First-principles data

compound	theory	r(Nb-C), leaving ligand, reactant geometry [angstrom]	total Wiberg-Mayer bond index to the leaving ligand	inverse compliance constant of the breaking bond [N/m]	net charge on the dissociating ligand in the undissociated reactant from Bader analysis [e]	vertical electronic dissociation energy (unrelaxed fragments) [kJ/mol]
gas-phase reaction Nb(nPr)F4 → NbF4 + nPr	PBE0-D3(BJ)	2.128	0.92	211	-0.25	299